DFT results

| Crystal | Symmetry | System | Method | Result |
|---|---|---|---|---|
| triclinic C14H11NO | P-1 | - | r2SCAN+rVV10 | carbon 2p occupation number per atom 2.8; occupied C 2p band centre relative to the VBM -4.80 eV; hydrogen 1s occupation number per atom 0.7; occupied H 1s band centre relative to the VBM -5.74 eV; oxygen 2p occupation number per atom 4.7; occupied O 2p band centre relative to the VBM -3.34 eV |
| tetragonal SnPb3Te4 | P4/mmm | 119Sn Mössbauer spectrum | r2SCAN+rVV10 | Sn IS vs. CaSnO3 or SnO2 3.57 mm/s; ΔEQ(Sn) 0.02 mm/s; Vzz(Sn) -0.25 ×10²¹ V/m²; EFG asymmetry parameter η at the Sn site 0.00 |
| tetragonal IrRh6V | P4/mmm | - | r2SCAN | unscreened free-carrier plasma energy ħω_p 6.11 eV; minimum unscreened plasma energy over polarizations 5.97 eV; ħω of the lowest plasmon 9.34 eV; −ε′/ε″ (633 nm) 0.57; solar absorptance at zero transmittance 22 %; VLT (10 nm film) 7 % |
| monoclinic LiGeF5 | C2/c | - | r2SCAN | unsigned quadrupole coupling constant (QCC) of Ge 64.4 MHz; highest NQR transition frequency for Ge 10.7 MHz |